Computed values

Q: What does r²SCAN give for ScCo4Si2 in P42/mnm, No. 136?
A: The net spin moment is 0.80 μB/atom.